DFT results

Formula  Case  Functional  Remark  O 1s XPS binding energy shift (initial-state approximation) referenced to the mean of all O sites in the defect-free film [eV]  Initial-state O 1s core-level binding energy shift relative to the same atom in the defect-free structure [eV]
a-InGaZnO4 at a low density of 5.53 g/cm³  O atom (bonded to 4 In; 3.57 Å from the defect) at interstitial H (charge -1; as a hydroxyl; nearest metals In at 2.6 Å, In at 2.7 Å, In at 2.9 Å, Ga at 3.1 Å and In at 3.3 Å)  DFT-r2SCAN  not checked against measurements; a learned potential made the glass; metals trap two of the electrons, and in HSE06 such forms are almost never as stable as charge +1; without the cell's charged background, about 0.2 eV higher per unit of positive charge; with the core hole its sign may differ  -0.04  -0.20